DFT results

With r²SCAN+rVV10, we obtain for Al₂In₃NAs₄ [Cm] a formation energy of -0.40 eV atom⁻¹.
With r²SCAN+rVV10, we obtain for In₅AlAs₃Sb₃ [P3m1] a formation energy of -0.27 eV atom⁻¹.
Calculations on Cs3RbSr2Ca2As4 [Fmm2] with r²SCAN+D3(BJ) (remark: doubtful: it includes the strain energy of another functional's geometry) yield a formation energy of -1.03 eV atom⁻¹.
Calculations on Ti₂MoAl intermetallic [Fm-3m] with RPA@r²SCAN yield a formation energy of -0.31 eV atom⁻¹.
With r2SCAN, we obtain for BaMn₂PbGe (barium manganese lead germanide) [Cmcm] (remark: not the ground state) a formation energy of -0.38 eV atom⁻¹.
As measured, Li3As (P63/mmc) has a formation enthalpy of -340 kJ/mol. With r2SCAN, we obtain for Li₃As (lithium arsenide) [Fm-3m] a formation energy of -0.82 eV atom⁻¹.
With rVV10, we obtain for Mo₂WTiSi₄ (molybdenum tungsten titanium silicide) [Pmm2] (remark: doubtful: it includes the strain energy of another functional's geometry) a formation energy of -0.15 eV atom⁻¹.
Calculations on SrMg₂BiSb (strontium magnesium bismuth antimonide) [Cmcm] with r2SCAN yield a formation energy of -0.73 eV atom⁻¹.
With TM, we obtain for Mg₂SnGeO₆ [R3] (remark: doubtful: the cell isn't fully relaxed) a formation energy of -2.27 eV atom⁻¹.
Calculations on B₇N₆As [R3m] with rSCAN (remark: doubtful: it includes the strain energy of another functional's geometry) yield a formation energy of -0.91 eV atom⁻¹.
With HSE06, we obtain for In₄HfO₈ (indium hafnium oxide) [C2/m] a formation energy of -2.01 eV atom⁻¹.
With rSCAN, we obtain for MgSn2O5 [Cmcm] (remark: doubtful: it includes the strain energy of another functional's geometry) a formation energy of -2.15 eV atom⁻¹.
With HSE06, we obtain for LiRh₂NiC (lithium rhodium nickel carbide) [P4/mmm] a formation energy of -0.14 eV atom⁻¹.
With LDA, we obtain for TiNbRu₂ intermetallic [Cmcm] (remark: doubtful: it includes the strain energy of another functional's geometry) a formation energy of -0.46 eV atom⁻¹.
Calculations on MoHfFeAl intermetallic [P4mm] with RPA@PBEsol (remark: doubtful: it includes the strain energy of another functional's geometry) yield a formation energy of -0.08 eV atom⁻¹.
With rMS-RPBEl, we obtain for CsAu₃S₂ (cesium gold sulfide) [P-3m1] a formation energy of -0.49 eV atom⁻¹.
Calculations on Ga₃AlPN₃ [Pm] with PBEsol yield a formation energy of -0.54 eV atom⁻¹.
With LAK, we obtain for In2Ge2S7 [Fd-3m] (remark: doubtful: it includes the strain energy of another functional's geometry) a formation energy of -0.25 eV atom⁻¹.
With r2SCAN, we obtain for NaLi₂LaP₂ (sodium lithium lanthanum phosphide) [P-3m1] a formation energy of -1.09 eV atom⁻¹.
Calculations on CaAl2La [Fm-3m] with PBEsol yield a formation energy of -0.27 eV atom⁻¹.
With HSE06, we obtain for Ca₂P (calcium phosphide) [I4₁/amd] a formation energy of -0.91 eV atom⁻¹.
Calculations on RuMo3CN [Imm2] with SCAN (remark: doubtful: it includes the strain energy of another functional's geometry) yield a formation energy of -0.02 eV atom⁻¹.
With PBEsol, we obtain for Ta₂Ru₂PtCo₃ intermetallic [C2/m] a formation energy of -0.29 eV atom⁻¹.
With PET-MAD-S 1.6 (machine-learned potential), we obtain for Sr4SnSe5 [R-3m] a formation energy of -1.98 eV atom⁻¹.
Calculations on MgTiAu₂Si₂ (magnesium titanium gold silicide) [P-6m2] with MACE-MPA-0 (machine-learned potential) yield a formation energy of -0.41 eV atom⁻¹.
Calculations on AgInGa₄Te₄Se₄ [P-42m] with optB88-vdW yield a formation energy of -0.37 eV atom⁻¹.
Calculations on In₂BNAs₂ [Cm] with PBEsol yield a formation energy of -0.02 eV atom⁻¹.
With r²SCAN+D3(BJ), we obtain for ordered SrS₀.₂₅Se₀.₇₅ [Pmmm] a formation energy of -2.45 eV atom⁻¹.
With MS0, we obtain for Sc2ZrN2 [R-3m] (remark: doubtful: it includes the strain energy of another functional's geometry) a formation energy of -1.56 eV atom⁻¹.
In the lab, HgSe (F-43m) shows a formation enthalpy of -43.3 kJ/mol, or -0.224 eV/atom. Calculations on HgSe (mercury selenide) [P4₂/mnm] with PBEsol yield a formation energy of -0.17 eV atom⁻¹.
Calculations on Al2SnSe [I-42d] with r²SCAN+D3(BJ) yield a formation energy of -0.27 eV atom⁻¹.
With PBEsol, we obtain for Cu₄SnBi intermetallic [F-43m] a formation energy of 0.11 eV atom⁻¹.